Computed values

Zn3CdTe4 in P-43m was studied in SevenNet-0 (machine-learned potential), where its energy of mixing from ZnTe and CdTe in the R3m structure equals 6.254 meV/atom.